Crystal; Case; Theory; Remark; Result
Ru (0001), bare; "reaction NiCp2 → C10H9Ni* + H* (by C-H scission; NiCp2 = bis(cyclopentadienyl)nickel) at a full inhibitor layer of (dimethylamino)trimethylsilane (bound by SiMe3(NMe2) → SiC5H14N* + ½ H2; 1.9 per nm²), less one molecule per cell,, A = 1.57 nm², P = 10 Pa"; transition-state theory on r2SCAN+rVV10; "not checked against measurements; a higher saddle may lie on the way; with estimated vibrations"; "log10 of the net rate per site in s⁻¹, ignoring competing reactions (150 °C) -1.6; log10 of the net rate per site in s⁻¹, ignoring competing reactions (250 °C) 1.2; log10 of the net rate per site in s⁻¹, ignoring competing reactions (350 °C) 3.1"
α-cristobalite SiO2(101) with 4.9 NH2 per nm²; bis(cyclopentadienyl)ruthenium adsorbed, 1.63 nm² cell, gas at 10 Pa; transition-state theory on optB88-vdW//r2SCAN+rVV10; "not checked against measurements; the slab has a lower form; the surface is metastable, as it has a lower form"; log10 of the equilibrium fractional coverage by the intact molecule, ignoring reactions (250 °C) -4.5
bare TiN(100); "reaction [C3H5O]* + Ru(tmm)(CO)3 → [C3H5O]Ru(tmm)(CO)2* + CO (Ru(tmm)(CO)3 = tricarbonyl(trimethylenemethane)ruthenium) at a full inhibitor layer of acetone (bound by acetone → C3H5O* + ½ H2; 3.4 per nm²), less one molecule per cell,, 1.78 nm² cell"; rev-vdW-DF2//r2SCAN+rVV10; not checked against measurements; "transition-state energy (relative to the separated reactants) 0.75 eV; activation barrier (from the adsorbed state) 1.43 eV; reaction energy (from the separated reactants to the adsorbed products) 0.35 eV; reaction energy (from the separated reactants to the separated products) 0.62 eV"
W (110), bare; "reaction AlMe2(OiPr) → AlC4H10O* + CH3* (AlMe2(OiPr) = isopropoxodimethylaluminium) at a full inhibitor layer of butanethiol (bound by BuSH → C4H9S* + ½ H2; 6.1 per nm²), less one molecule per cell,, A = 1.48 nm², P = 10 Pa"; transition-state theory on rev-vdW-DF2//r2SCAN+rVV10; "not checked against measurements; from a constrained structure, not a true saddle; the inhibitors move aside, over an unknown barrier; the product can fall back, so it assumes a further step that takes 1 s; the reference layer relaxed to a lower form; the top may be a constrained point on the way into the layer; with estimated vibrations"; "log10 of the net rate per site in s⁻¹, ignoring competing reactions (150 °C) -12.8; log10 of the net rate per site in s⁻¹, ignoring competing reactions (250 °C) -13.3; log10 of the net rate per site in s⁻¹, ignoring competing reactions (350 °C) -13.6"
hydroxylated (0001) surface of wurtzite ZnO with 5.6 bridging OH groups per nm²; reaction O-H* + Ru(dmbd)(CO)3 → O-Ru(CO)3(dmbd·H)* (Ru(dmbd)(CO)3 = tricarbonyl(2,3-dimethylbutadiene)ruthenium), A = 1.08 nm², P = 10 Pa; transition-state theory on HSE06-D3(BJ)//r2SCAN+rVV10; "r2SCAN+rVV10 missed its lab check on sticking probabilities; a lower path may exist; a lower, reacted state exists; the polar slab has an unscreened field; the product can fall back, so it assumes a further step that takes 1 s; with estimated vibrations"; "log10 of the net rate per site in s⁻¹, ignoring competing reactions (150 °C) -13.0; log10 of the net rate per site in s⁻¹, ignoring competing reactions (250 °C) -10.9; log10 of the net rate per site in s⁻¹, ignoring competing reactions (350 °C) -10.7; log10 of the net rate per site in s⁻¹, ignoring competing reactions (450 °C) -11.5"
amorphous HfO2 with 6.7 OH/nm²; "reaction O-[C2H6ClSi]* + HfCl4 → O-HfCl3* + [C2H6ClSi]Cl at a full inhibitor layer of dichlorodimethylsilane (bound by SiMe2Cl2 + H* → SiC2H6Cl* + HCl; 3.3 per nm²), less one molecule per cell,, A = 1.19 nm², P = 10 Pa"; transition-state theory on HSE06-D3(BJ)//r2SCAN+rVV10; "not checked against measurements; an unconfirmed saddle; one patch of a glass that a learned potential made; other bonds change too; with estimated vibrations"; "log10 of the net rate per site in s⁻¹, ignoring competing reactions (150 °C) -9.9; log10 of the net rate per site in s⁻¹, ignoring competing reactions (250 °C) -6.8; log10 of the net rate per site in s⁻¹, ignoring competing reactions (350 °C) -5.8"
Si(100)-(2×1), with one OH and one H on each dimer, and every OH on the same side of the row; "tetrakis(dimethylamido)hafnium adsorbed on a full inhibitor layer of (dimethylamino)trimethylsilane (bound by SiMe3(NMe2) + H* → SiC3H9* + C2H7N; 3.4 per nm²), less one molecule per cell,, 1.18 nm² cell"; transition-state theory on rev-vdW-DF2//r2SCAN+rVV10; "not checked against measurements; with estimated vibrations"; "Arrhenius activation energy of molecular desorption (250 °C) 0.67 eV; log10 of the rate constant of molecular desorption in s⁻¹ (150 °C) 11.1; log10 of the rate constant of molecular desorption in s⁻¹ (250 °C) 12.6"
OH/NH-covered β-Si3N4(0001), with 6.0 OH nm⁻² and 6.0 NH nm⁻²; bis(ethylbenzene)molybdenum adsorbed, surface cell area 1.50 nm²; transition-state theory on r2SCAN+rVV10; "not checked against measurements; the slab has a lower form"; "Arrhenius activation energy of molecular desorption (250 °C) 0.81 eV; log10 of the prefactor of molecular desorption in s⁻¹ (250 °C) 18.2; log10 of the rate constant of molecular desorption in s⁻¹ (150 °C) 8.6; log10 of the rate constant of molecular desorption in s⁻¹ (250 °C) 10.4; log10 of the rate constant of molecular desorption in s⁻¹ (350 °C) 11.6; log10 of the rate constant of molecular desorption in s⁻¹ (450 °C) 12.5"
pristine cubic TaN(100), distorted; "reaction Ru(EtCp)2 → C14H17Ru* + H* (by C-H scission, with the H going to the surface's N; Ru(EtCp)2 = bis(ethylcyclopentadienyl)ruthenium), surface cell area 1.54 nm²"; rev-vdW-DF2//r2SCAN+rVV10; "not checked against measurements; a structure isn't fully relaxed; its electronic state is in doubt; the ideal slab's distortion is peculiar to this cell"; reaction energy (from the separated reactants to the adsorbed products) 0.09 eV
Mo (110), bare; "reaction C2H5O* → C2H5* + O* at a full inhibitor layer of ethanol (bound by EtOH → C2H5O* + ½ H2; 5.9 per nm²), surface cell area 1.54 nm²"; RPBE//r2SCAN+rVV10; "r2SCAN+rVV10 missed its lab check on layers' densities and losses; the reference surface relaxed to a lower form; the top and products are at different molecules of the layer"; activation barrier 0.86 eV
clean amorphous Al2O3; "HfCl4 adsorbed on a full inhibitor layer of aniline (bound by aniline → C6H6N* + H*; 2.7 per nm²), less one molecule per cell,, surface cell area 1.11 nm²"; r2SCAN+rVV10; one patch of a glass that a learned potential made; "shortest distance from the molecule's Cl to an inhibitor's H 2.45 Å; shortest distance from the molecule's Hf to the surface's O 2.16 Å; height of the precursor's Hf above the undisturbed layer's top heavy atom -3.1 Å; net Bader charge of the adsorbed molecule -0.08 e"
Pt (111), bare; "tricarbonyl(trimethylenemethane)ruthenium adsorbed on a full inhibitor layer of 3-hexyne (bound by hexyne → C6H9* + ½ H2; 3.0 per nm²), surface cell area 1.67 nm²"; optB88-vdW//r2SCAN+rVV10; not checked against measurements; molecular adsorption energy (negative if bound) -0.78 eV
OH-covered wurtzite CoO(0001) (5.7 bridging OH/nm²) as a model for the native oxide on Co; "reaction Mo(PhEt)2 → C16H19Mo* + H* (by C-H scission; Mo(PhEt)2 = bis(ethylbenzene)molybdenum), A = 1.40 nm², P = 10 Pa"; transition-state theory on optB88-vdW//r2SCAN+rVV10; "r2SCAN+rVV10 missed its lab check on sticking probabilities; a lower path may exist; a spin crossing wasn't calculated; a structure isn't fully relaxed; the product can fall back, so it assumes a further step that takes 1 s; this method nearly closes the oxide's gap; with estimated vibrations"; "log10 of the net rate per site in s⁻¹, ignoring competing reactions (150 °C) -14.9; log10 of the net rate per site in s⁻¹, ignoring competing reactions (250 °C) -14.7; log10 of the net rate per site in s⁻¹, ignoring competing reactions (350 °C) -14.5; log10 of the net rate per site in s⁻¹, ignoring competing reactions (450 °C) -14.4"
Cu (111), bare; "reaction [C4H3S]* + Ru(tmm)(CO)3 → [C4H3S]Ru(tmm)(CO)2* + CO (Ru(tmm)(CO)3 = tricarbonyl(trimethylenemethane)ruthenium) at a full inhibitor layer of thiophene (bound by thiophene → C4H3S* + ½ H2; 4.7 per nm²), less one molecule per cell,, A = 1.48 nm², P = 10 Pa"; transition-state theory on optB88-vdW//r2SCAN+rVV10; "not checked against measurements; an unconfirmed saddle; with estimated vibrations"; "Arrhenius activation energy of the reaction from the adsorbed state (250 °C) 1.99 eV; log10 of the rate constant of the reaction from the adsorbed state in s⁻¹ (250 °C) -6.6; log10 of the reverse rate constant in s⁻¹ (250 °C) 6.8; log10 of the reaction probability per collision (250 °C) -16.7"
buckled-dimer p(2×2) phase of the clean (100) face of germanium; Si3H8 adsorbed, surface cell area 1.28 nm²; transition-state theory on r2SCAN+rVV10; -; "Arrhenius activation energy of molecular desorption (250 °C) 0.72 eV; log10 of the prefactor of molecular desorption in s⁻¹ (250 °C) 18.3; log10 of the rate constant of molecular desorption in s⁻¹ (150 °C) 9.7; log10 of the rate constant of molecular desorption in s⁻¹ (250 °C) 11.4; log10 of the rate constant of molecular desorption in s⁻¹ (350 °C) 12.5"
amorphous InGaZnO4 with 6.9 OH/nm²; reaction O-H* + HfCp(NMe2)3 → O-Hf(NMe2)3* + CpH (HfCp(NMe2)3 = (cyclopentadienyl)tris(dimethylamido)hafnium), A = 1.16 nm², P = 10 Pa; transition-state theory on optB88-vdW//r2SCAN+rVV10; "r2SCAN+rVV10 missed its lab check on sticking probabilities; a higher saddle may lie on the way; crowded by its periodic images; one patch of a glass that a learned potential made; the slab has a lower form"; "log10 of the net rate per site in s⁻¹, ignoring competing reactions (150 °C) 4.1; log10 of the net rate per site in s⁻¹, ignoring competing reactions (250 °C) 4.1; log10 of the net rate per site in s⁻¹, ignoring competing reactions (350 °C) 4.0; log10 of the net rate per site in s⁻¹, ignoring competing reactions (450 °C) 4.0"